Compound; System; Functional; Remark; Result
amorphous SiO2 with 4.1 OH/nm²; "reaction Ru(tmm)(CO)3 → Ru(tmm)(CO)2* + CO (Ru(tmm)(CO)3 = tricarbonyl(trimethylenemethane)ruthenium) at a full inhibitor layer of acetic acid (bound by AcOH + OH* → C2H3O2* + H2O; 3.4 per nm²), less one molecule per cell,, 1.45 nm² supercell"; rev-vdW-DF2//r²SCAN+rVV10; "not checked against measurements; one patch of a glass that a learned potential made; the slab has a lower form"; "transition-state energy (relative to the separated reactants) 1.29 eV; activation barrier (from the adsorbed state) 1.82 eV; shift of the transition-state energy by the inhibitor (inhibited less uninhibited surface, each at its best site) 0.21 eV; reaction energy (from the separated reactants to the adsorbed products) 1.16 eV; reaction energy (from the separated reactants to the separated products) 1.40 eV"
elementary step N(CH3)2* + * → CH3NCH2* + H* on tetragonal WSi2(112) with Si termination; -; RPBE//rev-vdW-DF2; "not checked against measurements; the surface itself rearranges"; reaction energy (each species adsorbed separately) 0.40 eV